| Compound | Space group | System | Functional | Result | experiment |
|---|---|---|---|---|---|
| orthorhombic ScVSi$_{2}$ | Pmn2$_{1}$ | (100) slab, 3.6 Å film | rSCAN | ionization potential 4.3 eV | - |
| MgGaN | P4/nmm | (100) surface, 6.3 Å film | DFT-PBEsol | mean distance to the nearest neighbour 1.912 Å; distance between the film's outermost nuclei 5.268 Å; shortest distance between two atoms 1.803 Å | - |
| monoclinic ZnCdSeTe | Cm | - | PET-MAD-S 1.6 (machine-learned potential) | highest zone-centre vibration of the computed cell 207.1 cm⁻¹; energy of mixing from Cd2SeTe and Zn2SeTe in the P3m1 structure 17.71 meV/atom | - |
| Ba2CuO3 | Immm | (010) surface, 4.1 Å film | DFT-PBEsol | work function 3.0 eV | - |
| orthorhombic Si$_{5}$CGe$_{4}$ | Imm2 | (100) slab, 7.5 Å film | MACE-MPA-0 (machine-learned potential) | surface energy 0.8 J/m² | - |
| Li8HfO6 | R-3 | - | SevenNet-0 (machine-learned potential) | volume 9 Å³ per atom | - |
| rhombohedral InGaSSe | R3m | - | PET-OMat-S+D3(BJ) (machine-learned potential) | volume 25 Å³ per atom | - |
| CsCl-type CsBr | - | - | PBE+D3(BJ) | shear modulus (Hill average) 8.90 GPa; Young's modulus (Hill average) 22.27 GPa; elastic constant C11 29.98 GPa; elastic constant C12 7.44 GPa; elastic constant C44 7.59 GPa; Poisson's ratio (Hill average) 0.252 | shear modulus = 8.9 GPa (CsCl type, single crystal, 286 K, Hill average of single-crystal constants, ultrasonic pulse), Young's modulus = 22.2 GPa (polycrystal, 300 K, Hill average computed from single-crystal elastic constants), C11 = 30.7 GPa, C12 = 8.07 GPa (CsCl type, single crystal, 298 K), C44 = 7.5 GPa (single crystal, 293 K, ultrasonic), Poisson's ratio = 0.262 (polycrystal, 260 K, Hill average computed from single-crystal elastic constants) |